We ran r2SCAN+rVV10 on single Pt atom on freestanding monolayer 1H-MoS2 with one Mo and three adjacent S atoms removed from the upper face (remark: not checked against measurements; leaving the opening costs more) and found that its barrier to cross the sheet from its most stable binding site is 1.87 eV.
We ran rev-vdW-DF2 on r2SCAN+rVV10 geometries on lone nickel atom on a free-standing one-layer 1H-WSe2 membrane with a small pore of two neighbouring missing Se columns (remark: not checked against measurements; assumes that the spin changes freely; leaving the opening costs more) and found that its barrier to cross the sheet from its most stable binding site is 1.00 eV.
When one Ta atom on free-standing monolayer GaS with one S vacancy in the upper face is calculated with rev-vdW-DF2 on r2SCAN+rVV10 geometries (remark: not checked against measurements; the top is a crossing of two electronic states; assumes that the spin changes freely), the barrier to cross the sheet from its most stable binding site is 3.94 eV.
When one Hf atom on defect-free freestanding single-layer 1T-PtS2 is calculated with rev-vdW-DF2 on r2SCAN+rVV10 geometries (remark: not checked against measurements), the barrier to cross the sheet from its most stable binding site is 2.89 eV.